Calculated properties

In7AlSb8 [P1], neutral Sb vacancy (site 4 of 8), 32-atom cell, from the pure elements
functional: r²SCAN+D4
remark: doubtful
defect formation enthalpy ΔHf: 3.00 eV

TiSn3S7Se [R3m], neutral S vacancy (site 2 of 3), 24-atom cell, from the pure elements
functional: r2SCAN
defect formation enthalpy ΔHf: 1.35 eV

NaICl2 [R-3m], neutral Na vacancy, 28-atom cell, from the pure elements
functional: SCAN+rVV10
remark: doubtful: it includes the strain energy of another functional's geometry
defect formation enthalpy ΔHf: 3.85 eV

CsYIn₂Br₆ [R3], neutral point defect Y_In (site 2 of 2), 30-site supercell, all Δμ = 0 relative to the elemental phases
functional: r²SCAN+D3(BJ)
defect formation enthalpy ΔHf: -0.32 eV

tricopper silicide (Cu₃Si) [C2/m], neutral point defect Cᵢ, Cu-rich environment, 32 atoms per supercell
functional: PBEsol
defect formation enthalpy ΔHf: 2.78 eV

BaPtIn3 [P4/nmm], neutral In interstitial, 30-atom cell, from the pure elements
functional: HSE06
remark: doubtful: it includes the strain energy of another functional's geometry
defect formation enthalpy ΔHf: 1.14 eV

Ta₂NbWC₂ [P3m1], neutral point defect Wᵢ, 24-site supercell, all Δμ = 0 relative to the elemental phases
functional: HSE06
remark: doubtful: it includes the strain energy of another functional's geometry
defect formation enthalpy ΔHf: 8.77 eV

YPd₄P₂ [P4₂/mnm], neutral point defect Pd_P, 28-site supercell, all Δμ = 0 relative to the elemental phases
functional: r2SCAN
defect formation enthalpy ΔHf: 1.69 eV